At the DFT-HSE06 level, the complex formed by a phosphorus-for-silicon substitution and a phosphorus-for-silicon substitution in zircon-type ZrSiO4 (lowest-energy configuration for each charge state) (remark: the pair may not be bound; not checked against measurements) shows a thermodynamic transition level ε(+2/0) relative to the valence band maximum at a hydrostatic volumetric strain of -1.5% of 5.469 eV, a thermodynamic transition level ε(+2/0) relative to the valence band maximum at a hydrostatic volumetric strain of +1.5% of 5.348 eV, a (+2/0) charge transition level above the VBM at -2% biaxial strain in the (001) plane of 5.415 eV, a (+2/0) charge transition level above the VBM at +2% biaxial strain in the (001) plane of 5.397 eV, a thermodynamic transition level (+2/0) relative to the valence band maximum, uniaxial stress along [100] giving -1% strain, energetically preferred orientation of 5.409 eV and a thermodynamic transition level (+2/0) relative to the valence band maximum, uniaxial stress along [100] giving +1% strain, energetically preferred orientation of 5.410 eV.

According to LAK on r2SCAN geometries, an O atom (bonded to 4 In; to 3 In without the defect; 2.74 Å from the defect) at an O vacancy with one H 2.5 Å away (charge -1; as H on metal; the missing O was bonded to 2 In and 1 Ga; the metals nearest to the vacant site are In at 1.4 Å, Ga at 1.6 Å, In at 2.2 Å, In at 3.2 Å and In at 3.5 Å) in amorphous phase of In-Ga-Zn-O with 10:1:1 cation stoichiometry (remark: such values missed their lab check; a learned potential made the glass; metals trap two of the electrons, and in HSE06 such forms are almost never as stable as charge +1) has a ¹⁷O quadrupole coupling constant (C_Q) of 1.63 MHz.

According to transition-state theory on HSE06-D3(BJ)//r2SCAN+rVV10, the reaction Ge-H* + SiH2Cl2 → Ge-Cl* + SiH3Cl (ligand's swap with surface hydrogen) on Ge(100)-(2×1) with H-Ge-Ge-H surface dimers (1.28 nm² surface cell) (remark: not checked against measurements) has a common logarithm of the barrier-crossing frequency per free site, in s⁻¹, from the gas at 1 Torr and 100 °C of -11.3, a common logarithm of the barrier-crossing frequency per free site, in s⁻¹, from the gas at 1 Torr and 200 °C of -8.6, a common logarithm of the barrier-crossing frequency per free site, in s⁻¹, from the gas at 1 Torr and 300 °C of -6.7, a common logarithm of the barrier-crossing frequency per free site, in s⁻¹, from the gas at 1 Torr and 400 °C of -5.4, a log10(k/s⁻¹) from the adsorbed state at 100 °C of -5.5 and a log10(k/s⁻¹) from the adsorbed state at 200 °C of -1.7.

According to DFT-HSE06, an interface-adjacent O interstitial in the Al2O3/GaN(0001) heterostructure (5.9 Å into the GaN from interface 1, the Ga face, (0001), of GaN against Al2O3, bonded to 4 Ga at charge +2, bonded to 3 Ga + 1 N at charge 0) (remark: one site in one model; includes a wider rearrangement of the stack; the defect moves or rebonds away from this site; this method missed its lab check) has a vertical transition level relative to the valence band maximum of GaN, q = +2 → +1 of 2.38 eV, an E_relax after vertical transition (+2 → +1) of 0.87 eV, a vertical transition level relative to the valence band maximum of GaN, q = +1 → +2 of 0.68 eV, an E_relax after vertical transition (+1 → +2) of 0.83 eV and a ΔQ (+2/+1) of 2.4 amu^½ Å.

According to PBEsol at r2SCAN's lattice, the complex formed by an indium-for-zinc substitution and interstitial hydrogen in zinc-blende ZnSe (0 charge state, C_3v configuration) has a length of the H–In bond at the defect center in a supercell of 64 lattice sites with single-k-point sampling of 1.818 Å.

According to r2SCAN+rVV10, Hf0.5Zr0.5O2, tetragonal, S.G. P42/nmc, cation sites 6.25% La and 3.12% W (zero pressure, one Zr15Hf14La2WO64 SQS) (remark: not checked against measurements) has a K_VRH of 195 GPa and a Hill shear modulus, GH of 53 GPa.

At the LAK on r2SCAN geometries level, an O atom (bonded to 3 In and 1 Ga; 2.68 Å from the defect) at an O vacancy holding one H (charge -1; as H on metal; the missing O was bonded to 2 In and 1 Ga; nearest metals Ga at 1.6 Å, In at 1.9 Å, In at 2.4 Å, In at 3.1 Å and Ga at 3.1 Å) in amorphous In-Ga oxide (In:Ga = 2:1) (remark: such values missed their lab check; a learned potential made the glass; metals trap two of the electrons, and in HSE06 such forms are almost never as stable as charge +1) shows a ¹⁷O quadrupole coupling constant (C_Q) of 1.83 MHz.

According to DFT-HSE06, interstitial nitrogen in bixbyite indium sesquioxide [Ia-3] (charge +2, spin 1/2, about C1 symmetry, nucleus: In with 6 O at 2.09 to 2.27 Å, 2.6 Å from the atom with the most spin) (remark: the isotropic part lacks core polarization) has an A(¹¹⁵In) principal value (smallest in magnitude) of 83.0 MHz, an A(¹¹⁵In) principal value (second largest in magnitude) of 84.7 MHz and a largest-magnitude principal value of the ¹¹⁵In hyperfine tensor of 93.7 MHz.

At the PBEsol (partly with r2SCAN force constants) + T-matrix and Boltzmann transport level, Cr on In's site in zinc-blende InAs [F-43m] (charge +1, 2 unpaired electrons, no free-carrier scattering, 1e20 defects/cm³, 300 K, relaxation-time approximation) (remark: the same calculation in r2SCAN missed its lab check on dopants that give free carriers; the defect's scattering is probably a little low; leaves out scattering by the defect's spin or reorientation; the host's gap nearly or wholly closes in this functional; sensitive to a small gap between the defect's levels) shows a phonon frequency at 50% cumulative lattice thermal conductivity of 0.92 THz and a phonon mean free path at 50% cumulative thermal conductivity of 340 nm.

At the DFT-r2SCAN level, a Zn atom (bonded to 4 O; 2.13 Å from the defect) at an O vacancy (charge +2; the missing O was bonded to 5 Zn; nearest metals Zn at 2.0 Å, Zn at 2.1 Å, Zn at 2.1 Å, Zn at 2.5 Å and Zn at 2.5 Å) in a-InZnO (In:Zn = 1:2) (remark: not checked against measurements; a learned potential made the glass; includes a lasting rearrangement of the glass; without the cell's charged background, about 0.2 eV higher per unit of positive charge; with the core hole its sign may differ) shows an initial-state Zn 1s core-level binding energy shift relative to the Zn average in the defect-free film of 0.16 eV and a Zn 1s binding energy shift without final-state effects, relative to the same atom in the absence of the defect of -0.18 eV.

According to PBEsol (partly with r2SCAN force constants) + T-matrix and Boltzmann transport, a manganese-for-silicon substitution in 4H-carborundum (4H, Si(k) site, charge state -1, 4 unpaired electrons, free-carrier scattering neglected, defect concentration 1 × 10²⁰ cm⁻³, directionally averaged) (remark: the same calculation in r2SCAN missed its lab check on dopants that give free carriers; the defect's scattering is probably a little low; leaves out scattering by the defect's spin or reorientation; rough, as its electronic state depends on the k-points; rough, as an atom is too loosely held to be harmonic; sensitive to a small gap between the defect's levels) has a lattice thermal conductivity reduction at 300 K of 80 % and a Δ(1/κ) at 300 K of 9.5 m K/kW.

According to r2SCAN with a full core hole, an O atom (neighbours Ga at 1.84 Å (which has 4 O), Ga at 1.86 Å (4 O), In at 2.15 Å (5 O)) in amorphous In-Ga oxide (In:Ga = 1:5) (defect-free, quenched sample 6, 1 eV broadening, energy scale calibrated to ZnO's measured peak) (remark: not checked against measurements; a learned potential made the glass) has an oxygen K-edge photoabsorption cross section at peak 1 of 3 of 1.14 Mb, a X-ray absorption cross-section σ at the 2nd of 3 O K-edge peaks of 1.05 Mb and an O K-edge absorption cross section at the 3rd of 3 peaks of 0.66 Mb.

At the PBEsol on r2SCAN geometries level, the recoil ejection of H2O from the surface of initially bare amorphous HfO2 surface modified by 7.5 added HCl per nm² (outward-normal kick to the whole H2O, not covalently bound, O 0.14 Å below the topmost atom, 1.19 nm² surface cell at 0 K) (remark: not checked against measurements; a learned potential made the glass) shows a ΔE for removal of neutral H2O to infinity (all atoms frozen) of 0.74 eV.

According to RPBE on r2SCAN geometries, an extra Ti atom in amorphous Ti42C17N41 (relaxed from the largest voids, mean over sites) (remark: the same calculation in r2SCAN missed its lab check; a learned potential made the glass; single hops understate the barrier to diffusion) has an insertion energy at the transition state of the easiest hop, with respect to bulk Ti of -0.31 eV.

According to rev-vdW-DF2, Mo(PF3)6 adsorbed on the Mo(110) surface precovered with 3.4 × 10^14 I atoms/cm² (surface cell area 1.75 nm²) (remark: a ligand is bound by another atom than usual) has a shortest adsorbate-to-substrate P–Mo bond distance of 2.28 Å, a max. Mo-P bond length (adsorbate) of 2.38 Å, a max. F-P bond length (adsorbate) of 1.70 Å and a length of the Mo–F bond in the adsorbed state of 2.37 Å.

According to r2SCAN+rVV10, Sn_4 cluster on TiN(111) with F at 100% of the next-layer N sites (unreacted with the surface) (remark: this method missed its lab check; an idealized termination) has an energy of the heaped or upright form relative to the flat-lying form of 0.27 eV.

According to DFT-HSE06, the complex formed by a copper-for-zinc substitution and a sodium-for-zinc substitution in B4 zinc(II) oxide (charge -1, spin 1/2, about Cs symmetry, nucleus: Zn with 4 O at 1.95 to 1.98 Å, 3.25 Å from the atom with the most spin, mean of 2 alike) (remark: the isotropic part lacks core polarization) has a principal component of A(⁶⁷Zn) with the smallest absolute value of -1.13 MHz, an intermediate-magnitude principal value of the ⁶⁷Zn hyperfine tensor of -1.40 MHz and a ⁶⁷Zn HFC tensor eigenvalue of greatest magnitude of -1.46 MHz.

According to DFT-r2SCAN, H at the Σ11 (332)[1-10] symmetric tilt grain boundary in fcc Cu (interstitial segregant, 3.34 atoms/nm² of boundary) has a shortest H-Cu contact of 1.74 Å, a Bader charge of the H solute of -0.30 e and a GB expansion along the plane normal, referenced to the clean GB of 0.07 Å.

According to PBEsol ΔSCF on HSE06 geometries, a Si atom (bonded to 4 Si at 2.31 to 2.36 Å; 2.4 Å from the defect's centre; 4.8 Å into the Si from the interface) at a Si vacancy (charge +1; spin moment 1 μB; 3.4 Å into the Si from the interface) in a stack of structural model 3 of SiO2 on (001)-oriented Si (remark: atoms' shifts narrowly missed their lab check; one small model of the interface; atoms move off their sites; the defect has rebonded away from its first site; the frozen core made Si's shifts 12% too large in test molecules) has an initial-state contribution to the Si 2p core-level shift relative to the mean line position inside the defect-free Si of 0.07 eV and a Si 2p final-state shift, referenced to the mean peak position in the interior of the pristine Si of -0.01 eV.

According to RPBE, lateral Mo diffusion within the coincidence-lattice interface of Rh(111) on Ti-terminated TiN(111) (16:13 lattice match, 13.9° rotation, strains of -0.4% and -0.4% in TiN) (remark: the same calculation in r2SCAN missed its lab check; an idealized interface; metastable, as the host can rebuild around the defect) has a diffusion activation energy along [-101], including any defect formation of 3.35 eV, a diffusion activation energy along [1-21], including any defect formation of 3.35 eV, an activation energy difference relative to bulk diffusion, along the easiest direction of -0.33 eV and an effective boundary activation energy with segregation, Qgb + E_seg, minus the bulk activation energy (lowest-Q direction) of -0.15 eV.

At the rev-vdW-DF2 level, the reaction cyclo[CCCH2CHCCHCH2CH]* + O* → cyclo[CCCHCH2CHCCHCH]* + OH* on Pt(111) shows a dTS(C-H), breaking bond of 1.41 Å, a r(H···O) of the newly forming bond in the transition structure of 1.23 Å, a magnitude of the imaginary frequency at the transition state in the rigid-slab approximation of 1497 cm-1, a net Bader charge of the adsorbate at the transition state of -0.66 e and a ΔE_ZPE‡ for the forward reaction of -0.17 eV.

At the r2SCAN+rVV10 with spin–orbit coupling level, Nb substitutional at the Te site of freestanding single-layer 2H-MoTe2 (remark: such values missed their lab check) shows an ε(−1/−2) − Ev of 1.63 eV, an Ec − ε(−1/−2) of -0.59 eV and a vacuum-aligned ε(-1/-2) of -3.32 eV.

At the r2SCAN + harmonic transition-state theory level, oxygen diffusing interstitially in zirconium monocarbide (ZrC) [Fm-3m] (resting configuration: O substitutes for C and expels it, in O2 gas at 1 bar, ideal dilute solution without compound formation) (remark: not checked against measurements; reaching this path from the most stable site may cost more; beyond the dilute limit, so only a formal value) shows a log₁₀[Φ/(atoms m⁻¹ s⁻¹)] at 100 °C of 4.5, a log₁₀[Φ/(atoms m⁻¹ s⁻¹)] at 400 °C of 10.5 and a log₁₀[Φ/(atoms m⁻¹ s⁻¹)] at 800 °C of 13.4.

According to DFT-HSE06, Al on Si's site next to Au on Si's site in diamond cubic Si [Fd-3m] (charge 0, spin 1, about C3v symmetry, nucleus: Si with 4 Si at 2.35 to 2.36 Å, 7.73 Å from the atom with the most spin, mean of 6 alike) (remark: the ground state is unsure) has a Voronoi spin population of the atom of 0.013 electrons, a PAW-sphere s spin population of the atom of 0.001 electrons, a site-projected net spin of p character (PAW sphere) of 0.005 electrons and an atomic d spin population ρd (PAW sphere) of 0.001 electrons.

According to r2SCAN+rVV10, the band of the bend of OH bonded to Si (the lower in wavenumber of 2 such; one mode per cell) at the reacting site after the step O-H* + SiMe3(NEt2) → O-SiMe2(NEt2)* + CH4 on α-cristobalite SiO2(101) surface with 4.9 single silanol groups per nm² (cell area 1.6 nm²) (remark: the product may have lower forms) has a weight of the assigned motion in the band of 76 %.

According to r2SCAN+rVV10, the reaction Si-Si + HCl → Si-Cl + H-Si of one molecule with one Si-Si bond in silicon-rich amorphous SiN:H network in which H makes up 13% of the atoms (Si52N56H16 cell) (bond with min. ETS among those tested) (remark: barely checked against measurements; the glass is a bond-switching model; probably about 0.2 eV too low, to judge by coupled cluster on molecules; the molecule may have easier ways to react; the attacked bond doesn't fully break; a higher saddle may lie on the way) has an activation energy relative to the molecule's lowest-energy state next to the bond of 1.24 eV.

According to LDA on r2SCAN+rVV10 geometries, (001)-oriented polar orthorhombic ZrO2 (space group Pca2_1) between short-circuited (110)-oriented tungsten electrodes (8 cation planes thick, bcc W strained to fit the film, abrupt single-domain model, polarization counted from cubic fluorite, with 1/2 H added for each outermost cation at its top interface, at the bottom electrode) (remark: the same calculation in r2SCAN+rVV10 missed its lab check; includes any change in the interface's bonding) has a ΔΦB for electrons (P away from electrode − P toward electrode) of -0.31 eV.

According to optB88-vdW//rev-vdW-DF2, CH3CH2CH2CH3 adsorbed on the Al/Ru-terminated RuAl(110) surface (remark: the same calculation in rev-vdW-DF2 missed its lab check) has a binding energy to the surface (negative if bound) of -0.71 eV and an E_f (vs. CH4(g), H2(g)) of 1.25 eV.

At the LAK on r2SCAN geometries level, a Zn atom (bonded to 4 O at 1.86 to 2.09 Å) in amorphous phase of In-Ga-Zn-O with 2:1:3 cation stoichiometry (sample 3, generated by quenching, no defect introduced) (remark: such values missed their lab check; a learned potential made the glass) shows a C_Q (e²qQ/h) of ⁶⁷Zn of -27.8 MHz.

At the HSE06-D3(BJ)//r2SCAN+rVV10 level, the ligand transfer F* + AlH(CH3)2 → H* + AlF(CH3)2, which hands H to a top Al atom (originally bonded to 5 F) on alpha-AlF3 (01-12), 5-fold coordinated site (1.92 nm² surface cell) (remark: r2SCAN+rVV10 missed its lab check on barriers; a lower path may exist; the saddle may be that of another motion) shows an activation energy Ea, referenced to the adsorbed state of 2.15 eV, a transition-state energy relative to the separated reactants of -0.32 eV, an activation energy of the reverse reaction, measured from the adsorbed products of 1.78 eV and an Ea,overall (largest rise from any state to a later one, incl. desorption) of 2.78 eV.

According to r2SCAN with semicore states, a Zn atom (bonded to 4 O at 1.96 to 2.05 Å) in a-InZnO (In:Zn = 1:3) (sample 6, generated by quenching, no defect introduced) (remark: such values missed their lab check; a learned potential made the glass) has a C_Q (e²qQ/h) of ⁶⁷Zn of 15.7 MHz.

At the DFT-PBEsol level, perovskite (SrHfO3)_8 containing 6 substitutional Sn at Hf positions (stress-free crystal modeled by one SQS with P-1 symmetry, pseudocubic lattice constants a ≤ b ≤ c) (remark: not checked against measurements) shows a length of lattice vector a of 4.043 Å, a b of 4.051 Å, a c-axis lattice constant of 4.058 Å, a V per formula unit of 66.47 Å^3, a mean bridging-anion bond angle between neighbouring octahedra of 156.5 deg and a maximum deviation from 90° of the angles between lattice vectors of 0.3 deg.